DFT results

compound, system, method, minimum adsorbate–surface O–Mo distance [Å], intramolecular O–H bond length of the adsorbed species [Å]
OH on (CH3)3CN/Mo(110) at a precoverage of 2.9 (CH3)3CN/nm², slab cell with a surface area of 1.75 nm², rev-vdW-DF2, 2.14, 0.97